When B4PAsSb2 (Amm2) (+1.5% biaxial strain in the (010) plane) is calculated with MS2, the theoretical electronic band gap is 0.89 eV.
When Co3 Ge1 La2 (R$\bar{3}$m, no. 166) (fixed La$_{2}$Rh$_{3}$Ge cell) is calculated with r2SCAN, the theoretical electronic band gap is 0.00 eV.
We ran r2SCAN on In3 Pd2 (P$\bar{3}$m1, no. 164) (-1.2% uniaxial strain parallel to [0001]) and found that its theoretical electronic band gap is 0.00 eV.
When cinnabar-phase cadmium telluride is calculated with HSE06, the theoretical electronic band gap is 0.87 eV. In experiments on CdTe (zincblende, F-43m), the band gap is 1.43 eV (298 K).